Computed values

Task: estimate the GGA-PBEsol result for Cu randomly substituted for Rh in Rh in Fm3̄m, no. 225 (2.9 per 100 lattice sites).
Answer: typical distance from Cu to the nearest Cu 4.15 Å, typical distance from Cu to the nearest Rh 2.66 Å and typical distance from Rh to the nearest Rh 2.66 Å